Calculated properties

orthorhombic SnS in Amm2, substitutional N impurity at the S site (N_S) (4-fold site), on 1 of 12 sublattice sites by rVV10 → density of electronic states g(E) within roughly 0.4 eV on either side of the Fermi level 0.218 states/eV per atom
orthorhombic Ag2AuPt in Pmm2, neutral Ag-site vacancy (V_Ag) (next to 6 Ag, 2 Au and 4 Pt), 32-atom host supercell, chemical potentials taken from the elemental phases by HSE06 hybrid DFT (remark: doubtful: it includes the strain energy of another functional's geometry) → E_form 1.11 eV
MoP in P3m1, Hf substituting for Mo, 1 in 18 by HSE06 hybrid DFT (remark: doubtful: it includes the strain energy of another functional's geometry) → substitution energy -0.54 eV
orthorhombic CrCeS3 (010) surface in Pnma, slab thickness = 5.6 Å by DFT (PBEsol) (remark: doubtful) → total magnetic moment per atom 0.80 μ_B/atom